We ran r²SCAN on the Li(Ga)–Si(Ga) center in β-Ga2O3 (C2/m, #12) (lowest-energy structure taken separately for each charge) (remark: the supercell may bias an open shell's anisotropy; not checked against measurements) and found that its min eig(Pij), elastic dipole tensor, q = +1, EF − E_VBM = 0 (positive for expansion) is -7.6 eV, its middle eigenvalue of the elastic dipole tensor, charge state +1, EF at the valence band maximum (positive for lattice expansion) is -2.8 eV and its largest principal value of the elastic dipole tensor in charge state +1 with the Fermi level at the VBM (positive for lattice expansion) is -0.9 eV.

We ran HSE on the Mg(Si)–P(Si) center in 4H-SiC (P63mc, #186) (lowest-energy structure taken separately for each charge) (remark: not checked against measurements) and found that its min eig(Pij), elastic dipole tensor, q = -1, EF − E_VBM = 0 (positive for expansion) is 5.5 eV, its middle eigenvalue of the elastic dipole tensor, charge state -1, EF at the valence band maximum (positive for lattice expansion) is 7.8 eV and its largest principal value of the elastic dipole tensor in charge state -1 with the Fermi level at the VBM (positive for lattice expansion) is 8.0 eV.

We ran r²SCAN on the S(O)–H(i) center in m-HfO2 (lowest-energy structure taken separately for each charge) (remark: not checked against measurements) and found that its min eig(Pij), elastic dipole tensor, q = +3, EF − E_VBM = 0 (positive for expansion) is 6.3 eV, its middle eigenvalue of the elastic dipole tensor, charge state +3, EF at the valence band maximum (positive for lattice expansion) is 14.1 eV and its largest principal value of the elastic dipole tensor in charge state +3 with the Fermi level at the VBM (positive for lattice expansion) is 23.1 eV.

When Hf on Al's site next to interstitial H in theta-Al2O3 (C2/m) (in its lowest form at each charge) is calculated with HSE (remark: not checked against measurements), the P_min (q = 0), lowest principal value of the elastic dipole tensor Pij (P > 0 for expansion) is 13.2 eV, the intermediate eigenvalue of the elastic dipole tensor in charge state 0 (positive for lattice expansion) is 19.0 eV and the largest eigenvalue of the defect force-dipole tensor at charge 0 (positive when the defect expands the lattice) is 19.9 eV.

We ran r²SCAN on the P(Si)–Y(Zr) center in zircon (ZrSiO4) (lowest-energy structure taken separately for each charge) (remark: the pair may not be bound; not checked against measurements) and found that its min eig(Pij), elastic dipole tensor, q = -2, EF − E_VBM = 0 (positive for expansion) is 16.1 eV, its middle eigenvalue of the elastic dipole tensor, charge state -2, EF at the valence band maximum (positive for lattice expansion) is 17.8 eV and its largest principal value of the elastic dipole tensor in charge state -2 with the Fermi level at the VBM (positive for lattice expansion) is 27.4 eV.

When N on O's site next to a vacancy of La in rhombohedral LaAlO3 (R-3c) (in its lowest form at each charge) is calculated with HSE (remark: rough, as the host's stress is far from linear; not checked against measurements), the min eig(Pij), elastic dipole tensor, q = +2, EF − E_VBM = 0 (positive for expansion) is 2.8 eV, the middle eigenvalue of the elastic dipole tensor, charge state +2, EF at the valence band maximum (positive for lattice expansion) is 7.6 eV and the largest principal value of the elastic dipole tensor in charge state +2 with the Fermi level at the VBM (positive for lattice expansion) is 15.3 eV.

When the Te(P)–Vac(P) center in zinc-blende GaP (lowest-energy structure taken separately for each charge) is calculated with DD-r²SCAN (remark: not checked against measurements), the min eig(Pij), elastic dipole tensor, q = +2, EF − E_VBM = 0 (positive for expansion) is -0.1 eV, the middle eigenvalue of the elastic dipole tensor, charge state +2, EF at the valence band maximum (positive for lattice expansion) is 9.7 eV and the largest principal value of the elastic dipole tensor in charge state +2 with the Fermi level at the VBM (positive for lattice expansion) is 10.4 eV.

We ran r²SCAN on Pt on Si's site next to Sb on Si's site in diamond cubic Si (Fd-3m) (in its lowest form at each charge) (remark: the spin is unsure) and found that its min eig(Pij), elastic dipole tensor, q = -1, EF − E_VBM = 0 (positive for expansion) is -3.0 eV, its middle eigenvalue of the elastic dipole tensor, charge state -1, EF at the valence band maximum (positive for lattice expansion) is 10.9 eV and its largest principal value of the elastic dipole tensor in charge state -1 with the Fermi level at the VBM (positive for lattice expansion) is 11.4 eV.

When the Al(Ge)–Vac(O) center in argutite (GeO2) (lowest-energy structure taken separately for each charge) is calculated with r²SCAN (remark: not checked against measurements), the min eig(Pij), elastic dipole tensor, q = -1, EF − E_VBM = 0 (positive for expansion) is -6.1 eV, the middle eigenvalue of the elastic dipole tensor, charge state -1, EF at the valence band maximum (positive for lattice expansion) is 1.1 eV and the largest principal value of the elastic dipole tensor in charge state -1 with the Fermi level at the VBM (positive for lattice expansion) is 8.3 eV.

We ran r²SCAN on the Ta(Hf)–Y(Zr) center in HfZrO4 (Pc, #7) (ordered phase of the alloy, minimum-energy defect configuration at each q) (remark: the supercell may bias an open shell's anisotropy; not checked against measurements) and found that its min eig(Pij), elastic dipole tensor, q = -1, EF − E_VBM = 0 (positive for expansion) is 2.6 eV, its middle eigenvalue of the elastic dipole tensor, charge state -1, EF at the valence band maximum (positive for lattice expansion) is 8.6 eV and its largest principal value of the elastic dipole tensor in charge state -1 with the Fermi level at the VBM (positive for lattice expansion) is 10.4 eV.

We ran r²SCAN on the Y(Hf)–Vac(O) center in HfSiO4 (I41/amd, #141) (lowest-energy structure taken separately for each charge) (remark: the pair may not be bound; the supercell may bias an open shell's anisotropy; not checked against measurements) and found that its min eig(Pij), elastic dipole tensor, q = -2, EF − E_VBM = 0 (positive for expansion) is 5.2 eV, its middle eigenvalue of the elastic dipole tensor, charge state -2, EF at the valence band maximum (positive for lattice expansion) is 12.6 eV and its largest principal value of the elastic dipole tensor in charge state -2 with the Fermi level at the VBM (positive for lattice expansion) is 15.4 eV.

When N on O's site next to Nb on Zr's site in monoclinic ZrO2 (P21/c) (in its lowest form at each charge) is calculated with HSE (remark: the pair may not be bound; the supercell may bias an open shell's anisotropy; not checked against measurements), the min eig(Pij), elastic dipole tensor, q = -2, EF − E_VBM = 0 (positive for expansion) is -1.0 eV, the middle eigenvalue of the elastic dipole tensor, charge state -2, EF at the valence band maximum (positive for lattice expansion) is 2.2 eV and the largest principal value of the elastic dipole tensor in charge state -2 with the Fermi level at the VBM (positive for lattice expansion) is 10.1 eV.

When Rh on Zn's site in wurtzite ZnO (P63mc) (in its lowest form at each charge) is calculated with HSE (remark: not checked against measurements), the min eig(Pij), elastic dipole tensor, q = +2, EF − E_VBM = 0 (positive for expansion) is 5.5 eV, the middle eigenvalue of the elastic dipole tensor, charge state +2, EF at the valence band maximum (positive for lattice expansion) is 8.8 eV and the largest principal value of the elastic dipole tensor in charge state +2 with the Fermi level at the VBM (positive for lattice expansion) is 14.1 eV.

We ran DD-r²SCAN on the Mn(Ga)–H(i) center in wurtzite GaN (P63mc, #186) (lowest-energy structure taken separately for each charge) (remark: the pair may not be bound; not checked against measurements) and found that its min eig(Pij), elastic dipole tensor, q = +2, EF − E_VBM = 0 (positive for expansion) is 9.3 eV, its middle eigenvalue of the elastic dipole tensor, charge state +2, EF at the valence band maximum (positive for lattice expansion) is 9.3 eV and its largest principal value of the elastic dipole tensor in charge state +2 with the Fermi level at the VBM (positive for lattice expansion) is 10.8 eV.

When the Ga(As)–Te(As) center in cubic GaAs (lowest-energy structure taken separately for each charge) is calculated with r²SCAN, the P_min (q = 0), lowest principal value of the elastic dipole tensor Pij (P > 0 for expansion) is 3.5 eV, the intermediate eigenvalue of the elastic dipole tensor in charge state 0 (positive for lattice expansion) is 9.5 eV and the largest eigenvalue of the defect force-dipole tensor at charge 0 (positive when the defect expands the lattice) is 10.0 eV.

When C on Si's site next to C on Si's site in α-quartz SiO2 (P3221) (in its lowest form at each charge) is calculated with r²SCAN (remark: the supercell may bias an open shell's anisotropy; not checked against measurements), the min eig(Pij), elastic dipole tensor, q = +1, EF − E_VBM = 0 (positive for expansion) is -9.9 eV, the middle eigenvalue of the elastic dipole tensor, charge state +1, EF at the valence band maximum (positive for lattice expansion) is -3.8 eV and the largest principal value of the elastic dipole tensor in charge state +1 with the Fermi level at the VBM (positive for lattice expansion) is -0.1 eV.